Q: What does HSE06 on r²SCAN geometries give for a Ga atom (with a share of the trapped electrons; neighbours O at 1.84, 1.84 and 1.86 Å; nearest metal In at 2.57 Å; 3.54 Å from the defect) at interstitial H (charge -1; as a hydroxyl; nearest metals Zn at 2.6 Å, Zn at 2.7 Å, Zn at 2.8 Å, In at 2.9 Å and In at 3.3 Å) in amorphous InGaZnO4 (cooled at 270 K/ps) (remark: such values missed their lab check; a learned potential made the glass; metals trap two of the electrons, and in HSE06 such forms are almost never as stable as charge +1; includes a lasting rearrangement of the glass)?
A: The nuclear quadrupole coupling constant C_Q of ⁷¹Ga is 10.0 MHz and the EFG asymmetry parameter η is 0.40.